crystal  system  functional  remark  transition level above valence band of monoclinic HfO2 (+1/0) [eV]
an O vacancy near the interface of monoclinic HfO2(001) on amorphous SiO2  3.5 Å into the monoclinic HfO2 from interface 2, at a site bonded to 3 Hf  HISS  one site in one model; a nearby site is lower; a lower state of another sort isn't counted; the same calculation in HSE06 missed its lab check  4.71